Simulation summary

According to DFT (r2SCAN), Ti4Co3Ir [R-3m] has a mean Bader basin volume (Ti) of 9.6 Å³, a mean Bader basin volume (Co) of 16.1 Å³ and a mean Bader basin volume (Ir) of 23.6 Å³.

According to DFT (r2SCAN), Pd2Ge [P4/nmm] has an interband ε2 (0.5 eV) of 36, an interband ε2 (0.75 eV) of 43, an interband ε2 (1 eV) of 47, an interband ε2 (1.25 eV) of 40, an interband ε2 (1.5 eV) of 35 and an interband ε2 (2 eV) of 20.